r2SCAN+rVV10 predicts that SnVTe4 (space group C2/m) has a plasma frequency of 2.18 eV, a root-mean-square Fermi velocity of 3.46 ×10⁵ m/s, a resistivity–mean free path product (ρλ) of 38.4 ×10⁻¹⁶ Ω m², a minimum plasma frequency of 1.31 eV, a Drude plasma energy (maximum over directions) of 3.06 eV and a resistivity–mean free path product along the best axis of 21.0 ×10⁻¹⁶ Ω m².

r²SCAN predicts that LaMgAuAl2 (space group Imm2) has a plasma frequency of 4.41 eV, a root-mean-square Fermi velocity of 5.80 ×10⁵ m/s, a resistivity–mean free path product (ρλ) of 15.4 ×10⁻¹⁶ Ω m², a minimum plasma frequency of 4.25 eV, a Drude plasma energy (maximum over directions) of 4.51 eV and a resistivity–mean free path product along the best axis of 13.5 ×10⁻¹⁶ Ω m².

r²SCAN predicts that Y2Si (space group Cmcm) has a plasma frequency of 1.73 eV, a root-mean-square Fermi velocity of 3.37 ×10⁵ m/s, a resistivity–mean free path product (ρλ) of 58.3 ×10⁻¹⁶ Ω m², a minimum plasma frequency of 1.46 eV, a Drude plasma energy (maximum over directions) of 1.97 eV and a resistivity–mean free path product along the best axis of 44.8 ×10⁻¹⁶ Ω m².

r²SCAN predicts that SnTi4C2As (space group P-6m2, No. 187) has a plasma frequency of 3.09 eV, a root-mean-square Fermi velocity of 4.19 ×10⁵ m/s, a resistivity–mean free path product (ρλ) of 22.3 ×10⁻¹⁶ Ω m², a minimum plasma frequency of 1.50 eV, a Drude plasma energy (maximum over directions) of 3.63 eV and a resistivity–mean free path product along the best axis of 16.2 ×10⁻¹⁶ Ω m².